Relaxed structures from a DFT study of In on P's site at the In core of the 30° Shockley partial in InP (F-43m)

They can include metastable forms and reference structures, such as a clean host or a free molecule. Learned potentials proposed many of the starting structures, and made any amorphous part.

The defect in the dipole's cell (In289P287, charge -1, net moment 1 μB), relaxed in r2SCAN:
576
Lattice="22.3452 -20.4671 0.9988 21.172 20.4671 -0.9253 0 0 16.707" pbc="T T T"
P 13.021 9.758 -0.38
In 27.546 7.221 -0.263
P 27.51 9.778 -0.259
In 15.438 10.632 -0.264
In 29.906 10.641 -0.342
P 17.894 6.389 -0.228
P 25.14 6.374 -0.202
In 20.312 7.231 -0.195
P 20.283 9.785 -0.205
In 22.695 10.631 -0.203
P 15.473 13.192 -0.238
P 22.699 13.187 -0.158
In 17.895 14.041 -0.158
In 25.103 14.039 -0.196
P 25.135 16.594 -0.109
In 15.859 0.441 0.028
P 18.012 16.596 -0.036
In 20.419 17.471 -0.034
P 13.522 -0.481 0.137
In 27.971 -2.988 0.221
In 13.546 -3.035 0.291
P 33.009 -3.763 0.426
In 11.174 -6.569 0.485
In 32.97 -6.348 0.486
P 11.226 -4.053 0.494
P 8.735 -7.284 0.621
In 6.35 -3.004 0.742
In 35.455 -2.922 0.872
P 6.399 -0.441 0.877
In 4.066 0.473 0.999
P 42.988 -0.437 1.115
In 40.594 0.429 1.187
P 4.412 3.008 1.248
P 35.643 -0.382 1.284
In 6.863 3.839 1.306
P 6.925 6.394 1.42
In 35.927 3.902 1.536
P 9.979 -0.638 1.632
P 35.966 6.452 1.565
In 9.365 7.212 1.616
P 11.896 2.919 1.718
P 33.524 3.131 1.684
In 31.145 7.284 1.698
P 31.128 9.832 1.73
In 11.805 10.669 1.674
In 14.308 3.819 1.847
P 14.252 6.37 1.775
P 28.757 6.393 1.82
P 16.659 9.785 1.834
In 26.308 10.632 1.835
P 19.18 2.976 1.947
P 26.423 2.971 1.943
In 28.822 3.832 1.875
P 21.522 6.379 1.899
In 16.672 7.229 1.855
In 23.933 7.225 1.886
P 23.902 9.782 1.881
In 19.077 10.632 1.888
P 19.098 13.189 1.933
P 26.304 13.187 1.876
In 21.509 14.044 1.944
P 31.272 -0.454 1.954
In 21.593 3.824 1.958
P 21.588 16.601 2.05
In 23.992 17.471 2.012
P 24.166 -0.439 2.095
In 12.247 0.41 2.143
In 19.341 0.428 2.123
In 26.57 0.415 2.05
P 16.942 -0.43 2.178
P 19.542 -17.476 2.308
In 21.945 -16.614 2.257
P 22.011 -14.056 2.338
In 24.426 -13.205 2.342
In 21.991 -6.391 2.336
P 21.914 -3.836 2.256
P 29.229 -3.834 2.337
In 17.095 -2.982 2.292
In 24.327 -2.991 2.261
In 33.519 0.66 2.325
In 17.2 -13.189 2.402
P 17.199 -10.635 2.429
P 24.448 -10.647 2.37
In 19.608 -9.792 2.377
In 26.871 -9.801 2.413
P 19.579 -7.237 2.357
P 26.858 -7.242 2.379
In 14.748 -6.406 2.447
P 14.702 -3.849 2.405
In 31.657 -2.953 2.411
In 29.286 -6.392 2.45
In 9.965 -3.102 2.478
P 31.732 -10.682 2.561
In 12.371 -9.821 2.567
P 12.353 -7.269 2.61
P 34.172 -7.227 2.619
In 7.532 -6.436 2.718
In 36.605 -6.398 2.839
P 7.564 -3.884 2.778
In 7.831 0.434 2.805
P 36.675 -3.838 2.953
In 39.119 -3.008 3.037
P 2.989 -0.436 3.11
P 39.38 -0.455 3.249
In 0.6 0.439 3.175
In 36.983 0.372 3.363
P 8.139 2.933 3.377
P 37.102 2.961 3.579
In 10.597 3.73 3.744
P 10.588 6.311 3.729
In 34.768 7.273 3.67
In 32.376 3.984 3.798
P 32.34 6.515 3.792
In 13.006 7.214 3.839
P 13.011 9.784 3.784
In 29.924 10.657 3.83
P 30.028 2.972 3.946
In 27.548 7.25 3.904
P 27.519 9.804 3.914
In 15.434 10.641 3.911
P 15.458 13.202 3.945
P 15.531 2.962 3.97
In 17.955 3.818 4.024
In 25.211 3.826 4.021
P 17.891 6.373 3.954
P 25.147 6.384 3.971
In 20.309 7.222 3.986
P 20.29 9.779 3.975
In 22.702 10.633 3.977
P 22.719 13.191 4.02
In 17.882 14.043 4.022
In 25.126 14.052 3.982
In 30.117 0.387 4.073
P 22.808 2.975 4.053
P 17.953 16.601 4.133
P 25.206 16.613 4.067
In 20.371 17.465 4.138
P 20.572 -0.436 4.197
P 27.723 -0.449 4.173
In 15.662 0.42 4.233
In 22.965 0.423 4.171
P 23.14 -17.469 4.344
In 25.558 -16.606 4.345
In 20.702 -2.988 4.334
In 18.32 -16.627 4.403
P 25.634 -14.05 4.435
In 20.797 -13.207 4.431
P 23.205 -7.241 4.431
In 18.372 -6.396 4.447
P 18.303 -3.842 4.374
P 25.553 -3.843 4.362
In 27.977 -2.994 4.397
P 13.222 -0.437 4.368
P 18.39 -14.063 4.477
In 28.059 -13.201 4.5
P 20.812 -10.647 4.462
P 28.095 -10.641 4.515
In 15.997 -9.799 4.528
In 23.228 -9.798 4.455
P 15.969 -7.247 4.519
In 25.628 -6.399 4.456
P 33.001 -3.731 4.534
In 13.475 -2.987 4.474
P 13.597 -10.651 4.625
In 30.525 -9.788 4.629
P 30.535 -7.216 4.564
In 11.112 -6.358 4.671
In 32.962 -6.313 4.673
P 11.057 -3.767 4.689
P 8.731 -7.256 4.797
In 6.444 -2.997 4.91
In 35.463 -2.973 5.049
P 6.749 -0.438 4.999
In 4.305 0.432 5.141
In 33.586 0.651 5.125
P 42.89 -0.44 5.299
In 40.495 0.427 5.384
P 4.453 2.986 5.415
P 35.835 -0.468 5.493
In 6.889 3.823 5.464
P 6.937 6.384 5.584
In 35.95 3.892 5.682
P 35.974 6.444 5.743
In 9.369 7.214 5.786
In 11.8 10.683 5.849
P 11.844 2.884 5.923
P 33.561 3.105 5.857
P 14.236 6.35 5.944
In 31.137 7.297 5.899
P 31.125 9.842 5.912
In 14.277 3.79 6.03
In 28.799 3.857 5.998
P 28.747 6.413 5.985
In 16.659 7.219 6.028
P 16.651 9.778 6.005
In 26.308 10.623 6.016
P 31.449 -0.375 6.148
P 19.19 2.975 6.125
P 26.409 2.977 6.112
In 21.602 3.822 6.138
P 21.527 6.377 6.078
In 23.938 7.221 6.063
P 23.902 9.777 6.061
In 19.072 10.627 6.06
P 19.097 13.184 6.102
P 26.299 13.177 6.062
In 21.509 14.044 6.112
In 26.521 0.42 6.243
P 21.591 16.602 6.197
In 23.994 17.48 6.16
P 16.967 -0.439 6.279
P 24.131 -0.443 6.281
In 19.361 0.426 6.262
In 21.924 -16.613 6.434
P 21.899 -3.841 6.434
In 24.308 -2.994 6.424
P 19.517 -17.479 6.482
P 22.002 -14.055 6.515
In 24.416 -13.196 6.52
P 24.447 -10.639 6.546
P 19.575 -7.239 6.54
In 21.987 -6.395 6.515
P 14.706 -3.857 6.534
P 29.249 -3.807 6.504
In 17.097 -2.99 6.453
In 31.683 -2.905 6.543
In 17.203 -13.19 6.577
P 17.199 -10.635 6.612
In 19.607 -9.794 6.556
In 26.872 -9.791 6.595
P 26.865 -7.232 6.556
In 14.755 -6.412 6.605
In 29.293 -6.369 6.634
In 12.104 0.403 6.563
P 31.732 -10.681 6.737
In 12.37 -9.821 6.704
P 12.356 -7.272 6.699
P 34.158 -7.213 6.797
In 7.527 -6.451 6.908
In 9.93 -3.101 6.92
In 36.592 -6.397 7.035
P 7.533 -3.904 7.002
P 36.643 -3.841 7.162
In 39.082 -2.996 7.225
P 3.015 -0.425 7.191
In 7.686 0.449 7.233
In 0.618 0.438 7.283
P 39.312 -0.44 7.471
In 36.913 0.447 7.618
P 8.094 2.966 7.579
P 9.935 -0.629 7.744
P 37.098 3.007 7.764
In 34.757 7.287 7.84
In 10.564 3.745 7.939
P 10.578 6.319 7.905
P 13.013 9.772 7.944
In 32.367 3.901 7.954
P 32.352 6.459 7.959
In 13.002 7.209 8.007
In 29.907 10.641 8.014
In 30.138 0.516 8.145
P 15.557 2.973 8.141
P 29.979 3.053 8.094
P 17.895 6.389 8.128
In 27.546 7.221 8.094
P 27.511 9.778 8.097
In 15.431 10.639 8.085
P 15.459 13.198 8.126
P 22.81 2.968 8.237
In 17.969 3.839 8.195
In 25.218 3.818 8.207
P 25.141 6.375 8.154
In 20.314 7.23 8.161
P 20.284 9.784 8.153
In 22.696 10.63 8.153
P 22.7 13.186 8.197
In 17.883 14.044 8.191
In 25.104 14.037 8.159
P 25.137 16.593 8.244
P 27.762 -0.427 8.306
P 17.991 16.599 8.277
In 20.403 17.469 8.299
P 20.531 -0.432 8.386
In 15.861 0.441 8.385
In 22.938 0.413 8.366
P 23.144 -17.472 8.505
In 25.565 -16.611 8.501
P 25.526 -3.841 8.519
In 20.696 -2.985 8.517
In 27.938 -2.981 8.537
P 13.523 -0.481 8.492
In 18.327 -16.621 8.587
P 25.634 -14.055 8.599
In 20.796 -13.206 8.611
P 20.813 -10.648 8.639
In 23.227 -9.799 8.633
P 23.206 -7.243 8.606
In 18.36 -6.39 8.626
In 25.626 -6.396 8.63
P 18.289 -3.834 8.556
In 13.548 -3.035 8.647
P 18.39 -14.059 8.655
In 28.063 -13.216 8.668
P 28.094 -10.653 8.689
In 15.982 -9.794 8.705
P 15.952 -7.237 8.7
P 30.53 -7.222 8.741
P 32.952 -3.719 8.67
P 13.571 -10.623 8.8
In 30.523 -9.792 8.809
In 11.175 -6.568 8.841
In 32.951 -6.297 8.867
P 11.227 -4.052 8.851
P 8.736 -7.283 8.976
In 6.351 -3.005 9.096
P 6.399 -0.442 9.229
In 35.398 -2.934 9.252
In 4.064 0.469 9.351
P 42.973 -0.439 9.456
In 40.575 0.423 9.528
P 4.41 3.002 9.601
P 35.63 -0.393 9.654
In 6.861 3.833 9.658
P 6.922 6.385 9.773
In 35.92 3.895 9.868
P 35.965 6.447 9.91
P 9.979 -0.638 9.987
P 33.523 3.116 10.042
In 9.361 7.206 9.967
In 11.802 10.671 10.01
P 11.894 2.92 10.07
P 14.247 6.378 10.117
In 31.146 7.284 10.055
P 31.129 9.832 10.085
P 31.212 -0.361 10.237
In 14.305 3.825 10.196
In 28.824 3.831 10.233
P 28.759 6.393 10.177
In 16.668 7.234 10.206
In 23.935 7.223 10.243
P 16.651 9.79 10.184
P 23.902 9.78 10.238
In 19.069 10.639 10.239
In 26.309 10.628 10.193
P 26.305 13.185 10.232
P 19.183 2.976 10.303
P 26.425 2.97 10.299
In 21.597 3.823 10.316
P 21.523 6.378 10.256
P 19.089 13.196 10.283
In 21.502 14.047 10.294
P 24.173 -0.441 10.45
In 26.578 0.412 10.403
P 21.575 16.604 10.389
In 23.982 17.47 10.359
P 16.946 -0.429 10.535
In 12.247 0.411 10.496
In 19.346 0.427 10.481
In 21.938 -16.619 10.606
P 21.919 -3.837 10.609
P 29.154 -3.835 10.628
In 17.099 -2.981 10.649
In 24.335 -2.994 10.611
In 31.538 -2.853 10.635
P 19.534 -17.481 10.654
P 22.004 -14.061 10.69
In 24.419 -13.211 10.694
P 24.439 -10.653 10.722
In 19.607 -9.793 10.728
P 19.579 -7.238 10.709
P 26.848 -7.249 10.728
In 21.992 -6.392 10.688
In 33.494 0.633 10.682
In 17.197 -13.192 10.752
P 17.199 -10.636 10.78
In 26.86 -9.806 10.767
In 14.75 -6.405 10.801
In 29.278 -6.389 10.811
P 14.706 -3.848 10.761
In 9.964 -3.102 10.833
P 31.729 -10.695 10.914
In 12.373 -9.82 10.922
P 12.355 -7.269 10.965
P 34.148 -7.243 10.976
In 7.532 -6.436 11.073
P 7.563 -3.884 11.133
In 36.569 -6.379 11.201
In 7.829 0.431 11.159
P 36.679 -3.823 11.318
In 39.113 -3.016 11.365
P 2.981 -0.438 11.459
In 0.589 0.433 11.521
P 39.39 -0.46 11.597
In 37.009 0.407 11.701
P 8.137 2.929 11.731
P 37.109 2.99 11.916
In 34.772 7.267 12.021
In 10.595 3.728 12.097
P 10.586 6.307 12.081
P 32.344 6.51 12.147
P 13.004 9.779 12.13
In 32.383 3.977 12.155
In 13.004 7.214 12.187
In 29.924 10.657 12.185
P 15.527 2.968 12.321
P 30.032 2.975 12.308
P 17.886 6.376 12.305
P 25.15 6.38 12.328
In 20.305 7.226 12.338
In 27.554 7.24 12.266
P 20.284 9.783 12.326
P 27.522 9.796 12.272
In 15.423 10.646 12.262
In 22.697 10.635 12.329
P 15.452 13.206 12.291
In 25.122 14.053 12.334
In 30.129 0.389 12.424
P 22.814 2.971 12.41
In 17.953 3.82 12.376
In 25.219 3.821 12.38
P 22.714 13.195 12.371
In 17.872 14.052 12.374
P 25.196 16.615 12.418
P 27.733 -0.45 12.53
In 22.977 0.418 12.53
P 17.954 16.61 12.477
In 20.369 17.465 12.486
P 20.58 -0.437 12.553
In 15.661 0.425 12.586
P 23.129 -17.477 12.693
In 25.547 -16.62 12.696
P 18.313 -3.841 12.73
P 25.557 -3.845 12.719
In 20.715 -2.989 12.692
In 27.987 -2.997 12.731
P 13.221 -0.436 12.721
In 18.327 -16.616 12.75
P 18.392 -14.054 12.828
P 25.616 -14.068 12.787
In 20.799 -13.204 12.785
P 20.811 -10.645 12.816
In 23.226 -9.798 12.808
P 23.204 -7.241 12.784
In 18.375 -6.395 12.801
In 25.627 -6.401 12.807
In 33.054 -3.614 12.754
In 13.475 -2.986 12.828
In 28.04 -13.23 12.852
P 28.063 -10.679 12.866
In 15.999 -9.8 12.881
P 30.495 -7.292 12.91
P 15.972 -7.247 12.872
P 13.599 -10.655 12.977
In 30.489 -9.834 12.98
In 11.112 -6.359 13.026
P 11.058 -3.767 13.043
In 32.908 -6.334 13.073
P 8.731 -7.256 13.152
In 6.437 -2.998 13.263
P 6.744 -0.439 13.352
In 35.554 -2.862 13.506
In 4.298 0.428 13.493
In 33.628 0.609 13.485
P 42.893 -0.442 13.653
In 40.5 0.43 13.734
P 4.448 2.981 13.767
In 6.885 3.816 13.818
P 35.94 -0.359 13.876
P 6.933 6.374 13.936
In 35.953 3.885 14.033
P 35.976 6.441 14.096
In 9.365 7.203 14.141
P 33.568 3.083 14.206
In 11.811 10.641 14.223
P 11.842 2.885 14.278
P 14.231 6.354 14.3
P 28.754 6.395 14.348
In 31.139 7.294 14.251
P 31.126 9.84 14.265
In 14.275 3.794 14.384
In 28.814 3.834 14.372
P 21.525 6.377 14.429
In 16.655 7.221 14.38
In 23.936 7.222 14.415
P 16.647 9.78 14.355
P 23.9 9.778 14.412
In 19.067 10.632 14.412
In 26.307 10.623 14.368
P 26.297 13.178 14.414
P 31.464 -0.379 14.517
P 19.189 2.976 14.476
P 26.417 2.969 14.473
In 21.601 3.822 14.489
P 19.094 13.189 14.452
In 21.507 14.047 14.465
In 23.989 17.48 14.515
P 16.967 -0.438 14.63
P 24.147 -0.445 14.643
In 19.361 0.426 14.614
In 26.542 0.412 14.605
P 21.583 16.606 14.554
P 19.515 -17.474 14.833
In 21.922 -16.615 14.787
P 21.917 -3.839 14.795
In 17.098 -2.99 14.804
In 24.332 -2.996 14.789
P 22 -14.056 14.868
In 17.204 -13.189 14.931
In 24.413 -13.199 14.873
P 24.44 -10.643 14.901
In 19.609 -9.792 14.91
In 26.864 -9.799 14.945
P 19.578 -7.236 14.894
P 26.856 -7.24 14.911
In 21.991 -6.394 14.87
P 14.707 -3.858 14.887
P 29.223 -3.828 14.872
In 12.103 0.404 14.916
P 17.201 -10.634 14.966
In 14.755 -6.413 14.958
In 29.293 -6.396 14.967
P 31.731 -10.699 15.087
In 12.373 -9.826 15.057
P 12.357 -7.276 15.053
In 31.636 -2.9 15.07
P 34.178 -7.282 15.159
In 7.525 -6.451 15.261
In 9.927 -3.101 15.272
In 36.586 -6.397 15.382
P 7.529 -3.904 15.354
P 3.014 -0.425 15.548
P 36.739 -3.841 15.55
In 39.144 -2.99 15.608
In 0.618 0.439 15.638
In 7.683 0.448 15.586
P 39.347 -0.432 15.84
P 8.093 2.964 15.935
In 36.973 0.515 15.997
P 9.934 -0.629 16.096
P 37.117 3.059 16.136
In 34.76 7.28 16.193
In 10.563 3.744 16.296
In 32.374 3.897 16.292
P 10.578 6.317 16.263
P 32.353 6.455 16.311
In 13.006 7.198 16.377
In 30.175 0.462 16.547
P 15.555 2.973 16.493
P 29.998 3.012 16.472
In 17.967 3.839 16.546
P 22.808 2.968 16.589
In 25.216 3.818 16.559
P 20.53 -0.432 16.738
P 27.782 -0.437 16.68
In 22.937 0.414 16.716
P 23.143 -17.471 16.859
In 18.349 -16.6 16.945
In 25.564 -16.611 16.854
P 18.289 -3.834 16.908
P 25.551 -3.84 16.899
In 20.696 -2.984 16.868
P 25.634 -14.055 16.953
P 18.4 -14.042 17.011
In 20.805 -13.197 16.966
In 28.063 -13.217 17.018
P 28.094 -10.654 17.04
P 20.818 -10.64 16.995
In 23.231 -9.794 16.988
P 23.209 -7.238 16.963
In 18.36 -6.39 16.979
In 25.63 -6.396 16.985
In 15.982 -9.795 17.059
P 15.952 -7.237 17.053
P 30.533 -7.227 17.09
P 13.572 -10.628 17.154
In 30.524 -9.799 17.151
